When beta-As2Te3 (R-3m) is calculated with r2SCAN+D4, the computed band gap is 0.33 eV. Experiment gives As2Te3 (amorphous) an optical gap of 0.83 eV (300 K, liquid quenched).